First-principles data

We ran PBEsol on a (100)-oriented tetragonal SrCa2Pd2 surface (space group P4/mbm) (7.9 Å thin film) and found that its surface energy γ is 0.57 J/m2. We ran OFR2 on Li substituting for Mg in MgPt3 (space group Cmmm) (1 in 8) and found that its near-Fermi-level density of states (DOS, window half-width ≈ 0.4 eV) is 0.675 states/eV per atom. When tetragonal Ge3O4 (space group P42/mbc) is calculated with MACE-MPA-0 (machine-learned potential), the E_f is -1.52 eV per atom. When a neutral vacancy on the Co sublattice (VCo) (10-fold site) in tetragonal ThCo9Si2 (space group I41/amd) (relative to the pure elements, supercell of 24 atoms) is calculated with PBEsol, the formation energy is 1.66 eV. We ran WC on As substituting for Ge in CoGaGe (space group Pnma) (25% As) and found that its near-Fermi-level density of states (DOS, window half-width ≈ 0.4 eV) is 0.580 states/eV per atom. When a (10-10)-oriented trigonal MgCd2Zn3S6 surface (space group P31m) (11.7 Å thin film) is calculated with LAK, the electron affinity χ is 3.54 eV. We ran HISS on a (101)-oriented tetragonal MgZrN2 surface (space group I41/amd) (8.0 Å thin film) and found that its electron affinity χ is 2.06 eV. When Cd incorporated on the Ga sublattice (CdGa) (site 1 of 5) in orthorhombic InGa5P2As4 (space group Pmm2) (1 in every 10 substituted) is calculated with r²SCAN+rVV10 (remark: doubtful: it includes the strain energy of another functional's geometry), the energy of substitution is 1.39 eV. When a neutral S vacancy (site 2 of 2) in SnSTe (space group R3m) (24-atom cell, from the pure elements) is calculated with PBEsol, the formation energy is 1.05 eV. When a neutral Zn vacancy in SrZn4Si3 (space group P4/mmm) (32-atom cell, from the pure elements) is calculated with r²SCAN+SOC (remark: doubtful: it includes the strain energy of another functional's geometry), the formation energy is 0.65 eV. We ran SevenNet-0+D3(BJ) (machine-learned potential) on tetragonal Ti2Pd2InBi (space group I-42d) and found that its elastic stiffness c44 is 9.33 GPa, its VRH Poisson's ratio is 0.452, its polycrystalline longitudinal sound velocity is 3.936 km s⁻¹, its polycrystalline shear wave velocity is 1.162 km s⁻¹ and its Debye characteristic temperature from elastic data is 145.1 K. When P incorporated on the Sb sublattice (PSb) (site 1 of 3) in monoclinic In7AlAs5Sb3 (space group Pm) (1 in every 6 substituted) is calculated with r²SCAN+rVV10, the energy of substitution is -0.19 eV. We ran PBEsol on monoclinic Pd2AgSn8 (space group C2/m) and found that its E_f is -0.18 eV per atom. We ran PET-OMat-S (machine-learned potential) on a (11-20)-oriented rhombohedral Cs5AuAs2 surface (space group R-3m) (12.3 Å thin film) and found that its surface energy γ is 0.14 J/m2. We ran GAM on orthorhombic VPd4Cu3 (space group Pmma) and found that its near-Fermi-level density of states (DOS, window half-width ≈ 0.4 eV) is 0.870 states/eV per atom. We ran MACE-MPA-0 (machine-learned potential) on a (001)-oriented tetragonal Mn3Si4 surface (space group I4/mmm) (9.2 Å thin film) and found that its surface energy γ is 1.74 J/m2.